{"formula": "rhombohedral LaAlO3", "case": "Ti(La)", "xc": "r2SCAN with HSE06 band edges", "remark": "such peaks were too low in GaN; this method missed its lab check on levels", "PL band maximum ħω_max for radiative capture of a VBM hole in charge state 0 [eV]": 1.67}
{"formula": "β-ZrF4(100) slab", "case": "ligand transfer F* + Al(C2H5)3 → C2H5* + AlF(C2H5)2, which hands C2H5 to a top Zr atom (originally bonded to 6 F), lateral cell area of 1.54 nm²", "xc": "rev-vdW-DF2//r2SCAN+rVV10", "remark": "r2SCAN+rVV10 missed its lab check on barriers; a higher saddle may lie on the way; a lower path may exist", "forward activation barrier starting from the adsorbed reactant [eV]": 0.09, "transition-state energy relative to the separated reactants [eV]": -0.53, "reverse barrier from the adsorbed products [eV]": 0.85}
{"formula": "SiH3 adsorbed on Si-terminated IrSi(011) (axes b < a < c) precovered with 15.3 Si per nm²", "case": "simulation cell of 1.57 nm² in the surface plane", "xc": "r2SCAN+rVV10//rev-vdW-DF2", "remark": "the same calculation in rev-vdW-DF2 missed its lab check on clean surfaces; the layer is metastable", "formation energy (reference species: SiH4(g), H2(g)) [eV]": -1.09}
{"formula": "IrAl", "sg": "Pm-3m", "case": "Rh on Al's site", "xc": "optB86b-vdW on r2SCAN geometries", "remark": "not checked against measurements; may not be converged with the cell's size", "Rh impurity formation energy, referenced to bulk Rh and bulk Al [eV]": 2.54}
{"formula": "gas-phase dissociation MoO2(NH2)(iPr-amd)⁺ → MoO(NH2)(iPr-amd)⁺ + O", "case": "iPr-amd: N,N'-diisopropylacetamidinato", "xc": "ωB97M-V//ωB97X-D3(BJ)", "remark": "not checked against measurements", "dissociation energy (T = 0 K) [eV]": 3.79}
{"formula": "oxygen vacancy (V_O) close to the interface of indium-terminated InP(001) with Al2O3", "case": "0.1 Å into the amorphous Al2O3 from interface 1, the upper cation-terminated (001) face of InP against Al2O3, at a site bonded to 1 Al + 2 In", "xc": "TASK", "remark": "one site in one model; a metastable level in HSE06; includes a wider rearrangement of the stack; not converged with the cell's size; a lower structure may be missing; the same calculation in HSE06 missed its lab check", "thermodynamic charge transition level ε(+2/+1) referenced to the InP valence band maximum [eV]": 0.25}
{"formula": "zincblende GaP", "sg": "F-43m, No. 216", "case": "N(P)–Si(Ga), global-minimum configuration found for each charge state", "xc": "r²SCAN", "remark": "not checked against measurements", "relaxation volume in charge state 0 [Å³]": -23.2, "slope of the defect formation energy versus biaxial strain in the (001) plane (tensile positive) for charge state 0 [meV/%]": 146, "lowest slope of formation energy vs. tensile strain among defect orientations, uniaxial stress along [110], charge 0 [meV/%]": 71, "dE_f/dε for uniaxial stress ∥ [110] (ε > 0 in tension, q = 0, max. over orientations) [meV/%]": 72}
{"formula": "the gas-phase reaction [Li(OMe)]2 → 2 Li(OMe)", "xc": "a collision-limit estimate on PBE0-D3(BJ)", "remark": "not checked against measurements", "common logarithm of an upper bound on the high-pressure-limit rate constant in s⁻¹ at 400 °C": -1.5}
{"formula": "lone Ni adatom on stepped Cu(111) at the B step (triangular microfacet)", "xc": "transition-state theory on PBEsol with r2SCAN+rVV10's prefactor", "remark": "the same calculation in r2SCAN+rVV10 missed its lab check on barriers", "hopping rate per path for step descent at 25 °C [s⁻¹]": 0.22, "hopping rate per path for step descent at 100 °C [s⁻¹]": 92, "hopping rate per path for step descent at 250 °C [s⁻¹]": 89000, "hopping rate per path for step descent at 400 °C [s⁻¹]": 4e+06}
{"formula": "amorphous phase of In-Ga-Zn-O with 3:1:1 cation stoichiometry", "case": "O atom (bonded to 2 In, 1 Ga and 1 Zn; 3.94 Å from the defect) at interstitial H (charge -1; as a hydroxyl; nearest metals Ga at 2.4 Å, Zn at 2.5 Å, In at 2.6 Å, In at 2.8 Å and In at 2.9 Å)", "xc": "r²SCAN", "remark": "such values missed their lab check; a learned potential made the glass; it may ionize in a larger cell; metals trap two of the electrons, and in HSE06 such forms are almost never as stable as charge +1; includes a lasting rearrangement of the glass; the sign means little, as η is near 1", "oxygen-17 quadrupolar coupling C_Q [MHz]": 2.31, "electric-field-gradient (EFG) asymmetry η": 0.97}
{"formula": "amorphous oxide of In and Zn in the atomic ratio 1:5", "case": "O atom (bonded to 4 Zn; 2.94 Å from the defect) at an O vacancy (charge +2; the missing O was bonded to 4 Zn; nearest metals Zn at 1.9 Å, Zn at 2.2 Å, Zn at 2.5 Å, Zn at 2.5 Å and Zn at 3.3 Å)", "xc": "LAK on r2SCAN geometries", "remark": "such values missed their lab check; a learned potential made the glass", "oxygen-17 quadrupolar coupling C_Q [MHz]": 3.54}
{"formula": "hydroxylated hexagonal La2O3(0001), with 10.0 OH per nm²", "case": "band of the La-O stretch of OH bonded to two La and Mo (mixed with the antisymmetric La-O stretch of O bonded to three La and Mo; one mode per cell) at the reacting site after the step O-H* + MoO2Cl2 → O-MoO2Cl* + HCl, 1.2 nm² cell", "xc": "r2SCAN+rVV10", "remark": "such values missed their lab check in r2SCAN+rVV10; one of several forms of this termination; the product may have lower forms", "ν̃_harm [cm⁻¹]": 395}
{"formula": "wurtzite AlN", "case": "Ti(Al)–Y(Al), charge -1, spin 1, about Cs symmetry, nucleus: Al with 4 N at 1.81 to 1.92 Å, 3.32 Å from the atom with the most spin, mean of 2 alike", "xc": "HSE06", "remark": "the sign means little, as η is near 1", "²⁷Al quadrupolar coupling constant [MHz]": 5.93, "EFG asymmetry (Vxx − Vyy)/Vzz": 0.97}
{"formula": "monoclinic HfO2(-111) hydroxylated to 2.3 bridged and 2.3 terminal OH groups/nm²", "case": "surface Hf atom (bonded to 6 O, and to O of the adsorbate; 1.8 Å below the adsorbate-free surface's top heavy atom) beside the adsorbed product of the step O-Ta(NtBu)(NEt2)2* + H2O → O-Ta(NtBu)(NEt2)(OH)* + HNEt2 (earlier: Ta(NtBu)(NEt2)3 binds at O-H and loses NEt2 as HNEt2), adsorbate coverage of 0.76 per nm²", "xc": "HSE06 ΔSCF on r2SCAN+rVV10 geometries", "remark": "its lab check passed, but had no case like this; the product may have lower forms; less sure for a transition metal in a compound", "Hf 4f7/2 core-level shift with respect to the substrate line [eV]": 0.11}
{"formula": "low quartz (SiO2)", "case": "Ag(Si), charge +1, spin 1, about C1 symmetry, nucleus: O with 1 Si at 1.70 Å and 1 Ag at 2.23 Å, with the most spin", "xc": "HSE06", "remark": "a lower, rearranged state exists; may be spin-contaminated", "oxygen-17 hyperfine interaction tensor eigenvalue closest to zero [MHz]": 33.2, "oxygen-17 hyperfine interaction tensor eigenvalue with the middle absolute value [MHz]": 40.3, "oxygen-17 hyperfine interaction tensor eigenvalue farthest from zero [MHz]": -161, "core-polarization contribution to the ¹⁷O isotropic hyperfine coupling constant [MHz]": 57.8}
{"formula": "cubic Sc2O3", "sg": "Ia-3, No. 206", "case": "Ir(Sc), Wyckoff 8a site with 6 O neighbours, mean distance 2.12 Å, under the most favourable growth conditions, Δμ_Ir = 0 eV and Δμ_Sc = -7.52 eV relative to the elemental phases", "xc": "r2SCAN with HSE06 band edges", "remark": "an unsure finite-size correction; not checked against measurements", "charge-state -4 formation energy (EF at the VB maximum) [eV]": 19.84}